clean TiSi2(001) with the C54 structure, reaction HfCp2Cl2 → Hf(C5H5)2Cl* + Cl* (HfCp2Cl2 = dichlorobis(cyclopentadienyl)hafnium), 1.57 nm² cell; optB88-vdW//r2SCAN+rVV10 (remark: r2SCAN+rVV10 missed its lab check on barriers; the slab has a lower form); ΔE‡ relative to the separated reactants -1.88 eV
bare Cu(111), reaction Ta(NMe2)5 → C10H29N5Ta* + H* (by C-H scission; Ta(NMe2)5 = pentakis(dimethylamido)tantalum) at a full inhibitor layer of butanethiol (bound by BuSH → C4H9S* + ½ H2; 6.1 per nm²), less one molecule per cell,, 1.48 nm² cell; optB88-vdW//r2SCAN+rVV10 (remark: not checked against measurements; a surface atom is drawn up, over an unknown barrier; from a constrained structure, not a true saddle); ΔE‡ relative to the separated reactants 2.33 eV; surface reaction barrier starting from the adsorbed state 3.13 eV; shift of the transition-state energy by the inhibitor, inhibited less uninhibited surface, each at its best site 2.92 eV
clean (100)-oriented TiN surface, reaction RuO4 → RuO3* + O* at a full inhibitor layer of 1,2,4-triazole (bound by triazole → C2H2N3* + ½ H2; 5.6 per nm²), 1.78 nm² cell; optB88-vdW//r2SCAN+rVV10 (remark: not checked against measurements; from a constrained structure, not a true saddle; the top may be a constrained point on the way into the layer); ΔE‡ relative to the separated reactants 0.94 eV; shift of the transition-state energy by the inhibitor, inhibited less uninhibited surface, each at its best site 7.01 eV
a-HfO2 slab with 6.7 surface OH per nm², reaction [C6H6N]* + HfCp2Me2 → Me* + [C6H6N]Hf(C5H5)2Me (HfCp2Me2 = bis(cyclopentadienyl)dimethylhafnium) at a full inhibitor layer of aniline (bound by aniline + OH* → C6H6N* + H2O; 4.2 per nm²), 1.19 nm² cell; HSE06-D3(BJ)//r2SCAN+rVV10 (remark: not checked against measurements; one patch of a glass that a learned potential made); ΔE‡ relative to the separated reactants 1.73 eV; surface reaction barrier starting from the adsorbed state 2.45 eV; energy change of reaction from isolated reactants to adsorbed products -0.60 eV; reaction energy from the separated reactants to the separated products 0.47 eV